DFT (r2SCAN) run on BaCa2P2 in P-3m1 finished: magnetic moment = 0.00 μ_B/atom
r2SCAN+D4 run on ZnC5PO3NH6Cl2 in No. 14 finished: E_f = -0.75 eV per atom
r2SCAN+rVV10 run on Sr5Bi2Te2S6 in No. 164 finished: density ρ = 5.00 g/cm³, energy above the convex hull of competing phases = 9 meV/atom, E_coh = 4.32 eV per atom
DFT (r2SCAN) run on CaZn2N2 in P-3m1 finished: E_f = -0.55 eV per atom
PBEsol+DMFT at 600 K with a fixed double counting run on Fe3NiAs4 in No. 6 finished: relative DMFT spectral weight of the magnetic ions at the poorer gap edge (taken as 0 for no gap or a gap set by a wide band) = 0.00 %
DFT (r2SCAN) run on (001)-oriented PrCoSi surface in No. 129 finished: electron work function = 2.30 eV
linear response in r2SCAN run on Ti6N5 in No. 12 finished: electron-phonon coupling constant λ (r2SCAN) = 0.50
DFT (r2SCAN) run on (112)-oriented Mn3Ga2Al2 surface in No. 12 finished: electron work function = 4.41 eV
DFT (r2SCAN) run on Mn2Si in No. 194 finished: maximum magnetic moment on an individual atom = 3.23 Bohr magnetons, spontaneous magnetization = 1.86 T, Fermi-level spin polarization magnitude = 34 %, energy change from FM to the most stable non-FM ordering = 36 meV per magnetic atom
DFT (r2SCAN) run on K3NaFe2O8 in P-3m1, (01-12) surface finished: surface energy σ = 0.38 J/m²
hybrid DFT (HSE06) run on CaSn4Te5 in No. 139 finished: theoretical energy gap = 0.53 eV
DFT (PBEsol) run on MgCoGa2 in P21/c finished: density ρ = 6.26 g/cm³, energy above the convex hull of competing phases = -40 meV/atom, electronic DOS g(EF) = 0.22 per eV per atom
DFT (r2SCAN) run on Ti6Ge5 in No. 72 finished: density ρ = 6.19 g/cm³, energy above the convex hull of competing phases = 15 meV/atom, E_coh = 5.03 eV per atom, electronic DOS g(EF) = 0.85 per eV per atom
hybrid DFT (HSE06) run on BaSn2Cl6 in C2/m finished: theoretical energy gap = 3.98 eV
hybrid DFT (HSE06) run on strontium thioaluminate (SrAl2S4) in No. 66 finished: theoretical smallest valence-to-conduction band separation at the same k-point = 5.02 eV
DFT (PBEsol) run on Nb3Ni3C in No. 227 finished: density ρ = 8.74 g/cm³, energy above the convex hull of competing phases = 74 meV/atom, electronic DOS g(EF) = 1.33 per eV per atom
DFT (r2SCAN) run on TaCo2B2 in I4/mmm finished: shear modulus G = 202 GPa, E = 500 GPa
DFT (r2SCAN) run on CaBi2O5 in No. 61 finished: volume = 15.4 Å3/atom
DFT (r2SCAN) run on LuTi2N in No. 65 finished: E_f = -0.96 eV per atom
DFT (r2SCAN) run on La3InO6 in Cmc21 finished: E_f = -3.21 eV per atom
r2SCAN+rVV10 run on In2GeI8 in No. 12 finished: volume = 41.5 Å3/atom
a learned potential, Reuss's bound at 300 K, on a structure that the potential relaxed and DFT didn't run on HfTa2B4 in No. 71 finished: Reuss bulk modulus at 300 K from a machine-learning interatomic potential = 275.9 GPa
DFT (r2SCAN) run on Cr3RhN in No. 221 finished: magnetic moment = 0.00 μ_B/atom
PBEsol+DMFT at 600 K run on NiWO4 in P2/c finished: magnetic-ion share of the DOS at whichever edge of that gap has the smaller share = 4 %